DFT results

rhombohedral Dy₆TeO₁₂ (space group R3̄, rhombohedral)
functional: r2SCAN
me* (∥ ab): 0.77 m_0
electron effective mass along the c axis: 0.99 m_0